{"compound": "LiCdN", "space_group": "R3m", "method": "PET-OMat-S (machine-learned potential)", "shear modulus (Hill average) [GPa]": 15.03, "Young's modulus (Hill average) [GPa]": 39.06, "elastic constant C11 [GPa]": 50.89, "elastic constant C12 [GPa]": 22.96, "elastic constant C13 [GPa]": 16.72, "elastic constant C33 [GPa]": 80.26}
{"compound": "Bi2P2Te4I3Br", "space_group": "Cm", "method": "PET-OMat-S+D3(BJ) (machine-learned potential)", "shear modulus (Hill average) [GPa]": 9.22, "Young's modulus (Hill average) [GPa]": 23.87, "highest zone-centre vibration of the computed cell [cm⁻¹]": 276.8, "energy of mixing from BiPTe2I2 and BiPTe2Br2 in the Pm structure [meV/atom]": 2.811, "Poisson's ratio (Hill average)": 0.294}